DFT results

Crystal, Symmetry, System, experimental value, Functional, Remark, Result
Sr3AgIn, -, "(001) film, about 11 Å thick ({110} on the underlying tetragonal axes), with Ga for the outermost In", -, r2SCAN meta-GGA, -, calculated band gap 0.00 eV
MnTa, "Pm-3m, No. 221", -, -, HISS, -, calculated band gap 0.00 eV
Hf2WAl3, R-3m, -, -, DFT-LDA, -, density of states within about 0.4 eV of the Fermi level 0.648 states/eV per atom
Al4CuCo2Ru, "I4/mmm, No. 139", "(100) surface plane, 9.8 Å thin film", -, r2SCAN meta-GGA, -, mean distance to the nearest neighbour 2.459 Å; distance between the film's outermost nuclei 8.033 Å; shortest distance between two atoms 2.375 Å
SnCu3, "P63/mmc, No. 194", "Pt_Sn defect, 1 out of 6", -, HSE06 hybrid DFT, doubtful, substitution energy -0.18 eV
Ag7MgBa2, "P-4m2, No. 115", "Mg_Ba[0] defect, supercell of 30 atoms", -, HISS, -, density of states within about 0.4 eV of the Fermi level 0.328 states/eV per atom
Sc2PAs, "P63/mmc, No. 194", "V_Sc[0] defect, supercell of 32 atoms", -, r2SCAN meta-GGA, -, mean outward shift of the defect site's first shell of neighbours 0.039 Å; largest shift of a host atom 0.068 Å
Sb5Se8, F-43m, -, -, r2SCAN meta-GGA, -, density of states within about 0.4 eV of the Fermi level 0.211 states/eV per atom
rubidium calcium chloride (RbCaCl3), "I4/mcm, No. 140", "(100) surface plane, 3.7 Å thin film", -, HSE06 hybrid DFT, -, ionization potential 7.58 eV
InZr4C2S, "P-6m2, No. 187", "(11-20) surface plane, 5.0 Å thin film", -, HSE06 hybrid DFT, -, calculated band gap 0.00 eV
Pb3Zr5P, "P63/mcm, No. 193", "Se_P defect, 1 out of 4", -, r2SCAN meta-GGA, -, lattice constant a 8.686 Å; lattice constant c 6.079 Å; mean distance from the doped site to its 6 nearest neighbours 2.715 Å; change in volume per atom 0.540 %
L12 PtFe3, "Pm-3m, No. 221", -, "saturation moment per atom 2.2 μB (Cu3Au (L1_2) type, ordered, extrapolated to 0 K, magnetization)", r²SCAN+rVV10, -, net magnetic moment 2.34 μB per atom
chromium selenide bromide (CrSeBr), "Pmmn, No. 59", "freestanding sheet, number of layers: 2", -, rVV10, -, ionization potential 5.88 eV
Ba2Mg2SiGe, Pmc21, -, -, MACE-MPA-0 (machine-learned potential), -, transverse speed of sound in a polycrystal 2.080 km/s; elastic Debye temperature 225.7 K
Cu2ZnSiSe4, Pmn21, "As substituting for Si, 1 in 4", "undoped Cu2ZnSiSe4 (wurtz-stannite, Pmn21): band gap 2.15 eV (indirect, E perpendicular to c, extrapolated to 0 K)", HSE06 hybrid DFT, "doubtful: a hybrid seldom loses a moment, so this one has probably kept a false state from its start", calculated widest gap near the Fermi level 1.227 eV; calculated gap between filled and empty levels 0.000 eV; net spin moment of the cell 0.000 μB; largest spin moment on one atom 0.000 μB
GaInCd3O6, "R3m, No. 160", "N_O defect (site 5 of 6), dopant: N, 16.7%", -, DFT-LDA, -, calculated gap between filled and empty levels 0.000 eV
thallium(I) phosphate (Tl3PO4), "P63, No. 173", "Sn_P defect, 1 out of 4", -, r²SCAN+SOC, doubtful: it includes the strain energy of another functional's geometry, substitution energy 6.16 eV
Nb2ZrHf2S10, "P3m1, No. 156", "substitutional vanadium impurity at the niobium site (site 1 of 2), 1 out of 6", -, vdW-DF2, -, density of states within about 0.4 eV of the Fermi level 0.311 states/eV per atom; spin polarisation near the Fermi level 10.10 %; net spin moment of the cell 2.74 μB; largest spin moment on one atom 2.019 μB
Sc3Ru2Ir, P-3m1, "(10-10) surface, 7.8 Å film", -, DFT (PBEsol), -, density of states within about 0.2 eV of the Fermi level 0.709 states/eV per atom
Zn3Y, "Pnma, No. 62", "(001) surface plane, 5.0 Å thin film", -, DFT-LDA, -, work function 3.41 eV
ScYAsTe, "R3m, No. 160", -, -, DFT (PBEsol), -, bulk modulus 77 GPa
iron(II) niobate (FeNb2O6), "C2/m, No. 12", "(001) surface plane, 6.0 Å thin film", -, HSE06 hybrid DFT, -, surface energy 0.92 J/m²
thortveitite-type yttrium disilicate, -, "Mo_Si defect, 1 out of 6", -, OFR2, doubtful, calculated widest gap near the Fermi level 2.928 eV
Na2LiRhH6, Fm-3m, -, -, DFT (PBEsol), -, shear modulus (Hill average) 34.11 GPa; Young's modulus (Hill average) 81.01 GPa; elastic constant C11 84.12 GPa; elastic constant C12 22.73 GPa; elastic constant C44 36.60 GPa; Poisson's ratio (Hill average) 0.187